DFT results

SOGGA11-X gives AuAgCl<sub>4</sub> [C2/c] (+2% biaxial strain in the (001) plane, other dimensions held) a theoretical VBM–CBM gap of 3.89 eV. WC predicts that PdMg<sub>2</sub>O<sub>4</sub> [Cmmm] has a theoretical VBM–CBM gap of 1.60 eV.